First-principles data

- BaAu2BiAs [No. 11]: r2SCAN+rVV10 formation enthalpy -0.61 eV per atom
- TiRhSi [No. 11]: DFT-r2SCAN formation enthalpy -1.01 eV per atom